Calculated properties

Q: What does r²SCAN give for NaCu4S4 (P-3m1)?
A: The product of λ and the phonons' mean square energy in r2SCAN, with any correction for spin-orbit coupling is 88 meV² and the logarithmic mean energy of the phonons that couple is 12.9 meV.

Q: What does r2SCAN, with independent particles give for L21 ScPd2In?
A: The film's extinction coefficient k at 365 nm is 2.15 and the film's refractive index n at 365 nm is 2.93.

Task: estimate the r²SCAN result for the (0 1 1) face of CaZn2 (Imma).
Answer: work function 2.8 eV

Task: estimate the r2SCAN+rVV10 result for SrBi2O4 (C2/m).
Answer: volume 18 Å³ per atom

Q: What does r2SCAN, with independent particles give for ScCoSn (Pnma)?
A: The film's extinction coefficient k at 365 nm is 2.23 and the film's refractive index n at 365 nm is 2.77.

Task: estimate the r²SCAN result for Pt7Cu (Fm-3m).
Answer: bulk modulus 261 GPa

Task: estimate the PBEsol, with the gap widened to HSE06's result for In3AlO6 (R3) (carriers: holes).
Answer: electronic permittivity with the gap widened to HSE06's 4.0 and static permittivity with the gap widened to HSE06's 12.6

Q: What does r²SCAN give for Pt3AuBi8 (R-3)?
A: The density is 12.82 g/cm³, the energy above competing phases is 12 meV/atom, the cohesive energy is 3.42 eV/atom and the states at Fermi level is 0.35 per eV per atom.

Q: What does r²SCAN give for Hf2NiGe (P21/m)?
A: The bulk modulus is 153 GPa.

Task: estimate the r²SCAN result for the (10-14) face of La3Rh7Pd2 (R-3m).
Answer: surface energy 1.7 J/m²

Task: estimate the r²SCAN result for SrCa2Ag4 (Immm).
Answer: phonon-limited resistivity at 300 K along the best direction 10.15 μΩ cm

Q: What does r²SCAN give for Pd2Si (P-62m)?
A: The energy of formation is -0.7 eV per atom.
Experiment gives it a formation enthalpy of -240 kJ/mol (298 K).

Q: What does Boltzmann equation in r2SCAN give for Ca3(BO3)As (P63/mmc)?
A: The share of the lattice thermal conductivity that is tunnelling between modes at 300 K by the Boltzmann equation in r2SCAN is 8.58 %, the ratio of the lattice thermal conductivity in r2SCAN at 300 K in the best direction to that in the worst is 1.11, the lattice thermal conductivity in r2SCAN at 300 K in the worst direction is 3.05 W/(m K), the mean width of the phonons, as a share of their frequency, in r2SCAN at 300 K is 2.7 % and the mean lattice thermal conductivity at 300 K by the Boltzmann equation in r2SCAN is 3.16 W/(m K).

Q: What does Boltzmann equation in r2SCAN give for ZnInAlTe4 (I-4) (temperature: 300)?
A: The mean lattice thermal conductivity at 300 K by the Boltzmann equation in r2SCAN is 4.46 W/(m K), the lattice thermal conductivity in r2SCAN at 300 K in the worst direction is 4.05 W/(m K), the ratio of the lattice thermal conductivity in r2SCAN at 300 K in the best direction to that in the worst is 1.15, the mean width of the phonons, as a share of their frequency, in r2SCAN at 300 K is 0.9 % and the share of the lattice thermal conductivity that is tunnelling between modes at 300 K by the Boltzmann equation in r2SCAN is 0.93 %.

Task: estimate the r2SCAN+rVV10, harmonic result for Zn4TeSe3 (R3m).
Answer: root-mean-square displacement of Te along one axis at 298 K by r2SCAN with dispersion forces 0.1034 Å

Task: estimate the r2SCAN+rVV10 result for La4As3S (Cmmm).
Answer: least plasma energy over polarisations 3.33 eV, ratio of the second-greatest to the greatest of the three principal plasma energies 1, share of sunlight that a flat surface absorbs 67 %, transmittance of daylight through a film 10 nm thick 49 %, plasmonic quality −ε1/ε2 at 1550 nm 3.21 and reflectance at 1550 nm 83 %

Task: estimate the B3LYP result for CdZn2O3 (Cc).
Answer: energy of formation -1.5 eV per atom

Q: What does r2SCAN+rVV10 give for TlLaS2 (R-3m)?
A: The density is 5.86 g/cm³, the energy above competing phases is 8 meV/atom and the cohesive energy is 4.92 eV/atom.

Task: estimate the r2SCAN, of the electrons alone, at long wavelengths result for Ba2Mg(BO3)2 (R-3m).
Answer: birefringence 0.117 and refractive index 1.809

Q: What does r²SCAN give for Pt5InP (P4/mmm)?
A: The ratio of the second-greatest to the greatest of the three principal plasma energies is 0.83, the share of sunlight that a flat surface absorbs is 41 %, the transmittance of daylight through a film 10 nm thick is 16 %, the plasmonic quality −ε1/ε2 at 633 nm is 0.00, the reflectance at 633 nm is 58 % and the contrast of the reflectance between polarisations at 633 nm is 1 points.

Task: estimate the r²SCAN result for SrTiGeO5 (P21/c).
Answer: net moment 0.0 μB per atom

Task: estimate the r²SCAN result for HfTi2O (C2/c).
Answer: energy of formation -1.5 eV per atom

Task: estimate the r2SCAN+U+rVV10 result for Fe7Ti5O18 (P1).
Answer: net moment 0.7 μB per atom

Task: estimate the Meep, on r2SCAN+U with the gap of HSE06 result for Sr3Ni2O5 (Immm).
Answer: wire-grid extinction ratio at 365 nm 3.4 dB and wire-grid transmittance at 365 nm 89 %

Q: What does Boltzmann equation in r2SCAN give for LuBiO2 (R-3m) (remark: without scattering by electrons; metallic, and in good metals electrons carry most of the heat; the lattice part leaves out scattering by electrons, so may be too high)?
A: The ratio of the best direction's lattice thermal conductivity to the worst's at 300 K by the Boltzmann equation in r2SCAN is 1.11, the lattice thermal conductivity in r2SCAN at 300 K in the worst direction is 6.68 W/(m K) and the mean lattice thermal conductivity at 300 K by the Boltzmann equation in r2SCAN is 7.16 W/(m K).

Q: What does strained cells' stresses (r2SCAN+rVV10) give for CuPt-ordered InGaP2 (R3m)?
A: The longitudinal modulus, as AMSET was given it is 135 GPa.

Task: estimate the r2SCAN+rVV10 result for Bi4MgSe7 (P-3m1).
Answer: volume 28 Å³ per atom

Task: estimate the r2SCAN+rVV10 result for Mg2CdS3 (Cmc21) (temperature: 300).
Answer: lattice thermal conductivity along c at 300 K by the Boltzmann equation in r2SCAN 9.39 W/(m K)

Q: What does r²SCAN give for the (10-11) surface of LaAgZnAs2 (P3m1)?
A: The surface energy is 0.5 J/m².

Q: What does r2SCANh give for BaYAgSe3 (Cmcm)?
A: The computed least direct gap is 2.50 eV, the computed band gap with spin-orbit coupling is 2.12 eV, the density is 5.81 g/cm³ and the energy above competing phases is -15 meV/atom.

Q: What does r²SCAN give for the (0 1 0) face of NbSi (Cmcm)?
A: The surface energy is 1.7 J/m².

Task: estimate the r²SCAN result for Y3Te2S2 (C2/m).
Answer: spin polarisation of the current, negative for the minority spin 0.00 %, lowest plasma frequency of any direction 2.19 eV, highest plasma frequency of any direction 3.69 eV, resistivity times mean free path 36.7 10⁻¹⁶ Ω m², resistivity times mean free path, along the best axis 22.8 10⁻¹⁶ Ω m² and resistivity times mean free path, along the worst axis 60.0 10⁻¹⁶ Ω m²